First-principles data

With HSE06, we obtain for Zr4Ta2Si5 (C2/m) a volume of 20 Å³/atom. Calculations on NaTiAlTaO6 (R3) with PBEsol yield a volume of 12 Å³/atom. With PBEsol, we obtain for Co4Ni4CuRu5 (Pm, no. 6) a volume of 12 Å³/atom. With PET-OMAD-S (machine-learned potential), we obtain for ScTi3P2 (I4mm, no. 107) a volume of 15 Å³/atom. Calculations on CoAl2Si2 (C2/m, no. 12) with PET-OMat-S (machine-learned potential) yield a volume of 14 Å³/atom. Calculations on YScAsTe (Cm, no. 8) with MACE-MPA-0 (machine-learned potential) yield a volume of 25 Å³/atom. Calculations on Co2NiGa3 (P4/mmm) with PBEsol yield a volume of 12 Å³/atom. Calculations on HfTiCu (P4/mmm, no. 123) with PET-MAD-S 1.6 (machine-learned potential) yield a volume of 17 Å³/atom.